Computed values

With DFT-r2SCAN, we obtain for RuAl2 (I4/mmm) a calculated density of 6.26 g/cm3, a formation energy with respect to competing phases of 20 meV atom⁻¹, an E_coh of 5.24 eV atom⁻¹ and an electronic density of states at the Fermi level N(EF) of 0.04 per eV per atom. When RuAl2 (Fddd) is measured, the density is 6.206 g/cm³ (X-ray).
With DFT-r2SCAN, we obtain for Ho2ZnIn3 (P3m1) a K0 of 69 GPa.
With DFT-r2SCAN, we obtain for the (30-32) face of Sc2TaB6 (P6/mmm, hexagonal) an electron work function of 3.92 eV.
Calculations on La3Sc2Al3O12 (Ia-3d, cubic) with DFT-r2SCAN yield a net spin moment of 0.00 μB/atom.
Calculations on CdVO3 (P-1, triclinic) with r²SCAN+U yield a lowest optical phonon frequency ω_opt(Γ) of 107 cm^-1.
Calculations on RaBaCe2As4 (Imma, orthorhombic) (temperature: 600, bands: hse06, carriers: holes, doping: 19) with strained cells' stresses (r²SCAN+rVV10) yield a P-wave modulus (AMSET input) of 99 GPa.
Calculations on Mg3Ta3Nb3O11 (P3m1, trigonal) with DFT-r2SCAN yield a ΔEf of -2.69 eV atom⁻¹.
With DFT-r2SCAN, we obtain for LiZn3 (Pnma, orthorhombic) a K0 of 66 GPa.
Calculations on the (110) face of CoNiBe2 (I4/mmm, tetragonal) (ISPIN = 1) with DFT-r2SCAN yield an E_surf of 2.98 J/m².
With r²SCAN, from the optical spectrum, we obtain for Li3Ti4O8 (Cm, monoclinic) an ωp,intra of 2.22 eV.
Calculations on WGe2 (Pnma) (no spin) with DFT-r2SCAN yield a volume per atom of 15.7 Å3/atom.
Calculations on Cs2TiMo3O12 (P1, triclinic) with DFT-r2SCAN yield a volume per atom of 21.0 Å3/atom.
Calculations on ordered CaSn0.5Ge0.5Te2 (Imma, orthorhombic) with r²SCAN+rVV10 yield a calculated density of 5.27 g/cm3, a formation energy with respect to competing phases of 65 meV atom⁻¹ and an E_coh of 3.73 eV atom⁻¹.
With DFT-PBEsol, we obtain for the (210) surface of LiZnGe (F-43m) an E_surf of 0.46 J/m².
With r²SCAN+rVV10, we obtain for CsRbSnSiTe4 (P21/c) a net spin moment of 0.00 μB/atom.
With rev-vdW-DF2, we obtain for copper disulphide (P-42_1m, tetragonal) a calculated density of 3.90 g/cm3, a formation energy with respect to competing phases of 62 meV atom⁻¹ and an electronic density of states at the Fermi level N(EF) of 0.63 per eV per atom. Experimentally, CuS2 (pyrite type, Pa-3) has a density of 4.24 g/cm³.
With DFT-r2SCAN, we obtain for LiPd3Ge2O6 (C2/m, monoclinic) a theoretical bandgap energy of 0.00 eV.
Calculations on CsBeB3O6 (Pna2_1, orthorhombic) with DFT-HSE06 yield a theoretical bandgap energy of 7.17 eV.
Calculations on ordered NaTa0.5Nb0.5O2 (Pm, monoclinic) with DFT-r2SCAN yield a volume per atom of 11.1 Å3/atom.
With r²SCAN, with independent particles, we obtain for ThAu2Sn (P6_3/mmc, hexagonal) a film k at 193 nm of 2.05, a Re(ñ) of the film at 193 nm of 1.55 and a thickness for OD 3 at 193 nm of 53 nm.
With DFT-r2SCAN, we obtain for monoclinic digallium trisulfide a ΔEf of -0.81 eV atom⁻¹. In experiments on it, the formation enthalpy is -122.8 kcal/mol (298 K).
With r²SCAN, on the structure from HSEsol, we obtain for In2AlAs3 (I-4m2) a r2SCAN electronic dielectric constant ε∞ of 10.35.
Calculations on zinc monoarsenide (Pbca, orthorhombic) (temperature: 900, bands: hse06, carriers: holes, doping: 19) with perturbation theory (r²SCAN) yield an AMSET input high-frequency relative permittivity of 16.5.
Calculations on Ta5ZnGe2 (I4/mcm, tetragonal) with DFT-r2SCAN yield a shear modulus of 118 GPa and a Young's modulus (Y) of 297 GPa.